DFT results

VZnF6 in No. 149 (on the lattice of ZnNbF6) was studied in GGA-PBEsol, where its wavenumber of the lowest-lying optical phonon at the Brillouin zone centre (negative if imaginary) equals -386.8 cm⁻¹. AsSeCl in No. 156 (+3% biaxial strain in the (0001) plane, other dimensions held) was studied in HSE06+D3, where its wavenumber of the lowest-lying optical phonon at the Brillouin zone centre (negative if imaginary) equals 58.60 cm⁻¹. Within LDA, Sc2Sn2Te5 in No. 164 is found to have a wavenumber of the lowest-lying optical phonon at the Brillouin zone centre (negative if imaginary) of 34.89 cm⁻¹. Within Stillinger-Weber (force field), ZnHg4Se2Te3 in No. 44 (+4.5% shear strain between [001] and [010]) is found to have a wavenumber of the lowest-lying optical phonon at the Brillouin zone centre (negative if imaginary) of 32.76 cm⁻¹. Within HSE06, SnCuRuMg in No. 216 is found to have a wavenumber of the lowest-lying optical phonon at the Brillouin zone centre (negative if imaginary) of 117.3 cm⁻¹. Zn2Hg2Cd3S7 in No. 160 was studied in PET-OMat-S (machine-learned potential), where its wavenumber of the lowest-lying optical phonon at the Brillouin zone centre (negative if imaginary) equals 19.15 cm⁻¹, its mean κ_lat (T = 300 K) equals 1.896 W m-1 K-1, its lattice thermal conductivity κ⊥ (normal to c) at 300 K equals 2.073 W m-1 K-1, its c-axis lattice thermal conductivity at 300 K equals 1.544 W m-1 K-1 and its Tr(κL)/3 at 300 K with zero isotopic mass variance equals 1.921 W m-1 K-1. Within GGA-PBEsol, CdTe (-1% biaxial strain in the (110) plane) is found to have a wavenumber of the lowest-lying optical phonon at the Brillouin zone centre (negative if imaginary) of 143.2 cm⁻¹, a mean κ_lat (T = 300 K) of 6.182 W m-1 K-1 and a Tr(κL)/3 at 300 K with zero isotopic mass variance of 6.340 W m-1 K-1. In the lab, unstrained CdTe (F-43m) shows a thermal conductivity of 6.28 W/(m K) (lattice part). Within r²SCAN, AgMgAsO4 in No. 63 is found to have a wavenumber of the lowest-lying optical phonon at the Brillouin zone centre (negative if imaginary) of 53.48 cm⁻¹. NbPdPt in Imm2 (on the lattice of NbCoPd) was studied in HSE06 (remark: doubtful: differences from other cells or methods may come from unequal k-meshes, smearings or other settings), where its wavenumber of the lowest-lying optical phonon at the Brillouin zone centre (negative if imaginary) equals 178.8 cm⁻¹. Within MACE-MPA-0+D3(BJ) (machine-learned potential), SnIn2TeO8 in No. 65 (at 4 GPa) is found to have a wavenumber of the lowest-lying optical phonon at the Brillouin zone centre (negative if imaginary) of 53.04 cm⁻¹. RhMnHf2 in No. 123 (+1.6% uniaxial strain along [110], other dimensions held) was studied in GGA-PBEsol, where its wavenumber of the lowest-lying optical phonon at the Brillouin zone centre (negative if imaginary) equals 78.24 cm⁻¹. Within PET-OMat-S (machine-learned potential), CaTiIr2Ge in I-4m2 is found to have a wavenumber of the lowest-lying optical phonon at the Brillouin zone centre (negative if imaginary) of 110.0 cm⁻¹.